First-principles data

We ran optB88-vdW on rev-vdW-DF2 geometries on an ordered monolayer of the amine C4H11N (R-NH2 → RNH2*, R = butyl) on clean W(110) (4.04 molecules/nm², 2 per cell) (remark: this kind of calculation missed its lab check; such changes were mostly too negative; noisy by about 0.05 eV) and found that its work function shift ΔΦ on coating is -2.71 eV.
When an ordered monolayer of the thiol C10H5F17S (R-SH → RS* + ½ H2, R = 1H,1H,2H,2H-perfluorodecyl) on clean Mo(110) (3.58 molecules/nm², 1 per cell) is calculated with rev-vdW-DF2 (remark: this kind of calculation missed its lab check; such changes were mostly too negative), the work function shift ΔΦ on coating is -0.05 eV.
We ran optB88-vdW on rev-vdW-DF2 geometries on an ordered monolayer of the thiol C12H26S (R-SH → RS* + ½ H2, R = dodecyl) on bare Rh(111) (5.36 molecules per nm², 1 per cell) (remark: this kind of calculation missed its lab check; such changes were mostly too negative; noisy by about 0.05 eV) and found that its work function shift ΔΦ on coating is -1.96 eV.
We ran optB88-vdW on rev-vdW-DF2 geometries on an ordered monolayer of the thiol C4H10S (R-SH → RS* + ½ H2, R = butyl) on clean Co(0001) (4.76 molecules/nm², 1 per cell) (remark: this kind of calculation missed its lab check; such changes were mostly too negative; noisy by about 0.05 eV) and found that its work function shift ΔΦ on coating is -1.84 eV.